InGaZnO4 in the amorphous state, H atom (neighbours Ga at 1.58 Å (which has 3 O), Zn at 1.95 Å (3 O); nearest O at 2.72 and 2.75 Å) at an O vacancy holding one H (charge -1; as H on metal; the missing O was bonded to 2 Ga and 1 Zn; nearest metals Zn at 1.6 Å, Ga at 1.8 Å, Ga at 1.9 Å, Zn at 3.2 Å and In at 3.3 Å) / LAK on r²SCAN geometries (remark: such values missed their lab check, which had only other elements; a learned potential made the glass; it may ionize in a larger cell; metals trap two of the electrons, and in HSE06 such forms are almost never as stable as charge +1) / quadrupolar coupling C_Q(²H): 0.084 MHz / EFG tensor asymmetry: 0.10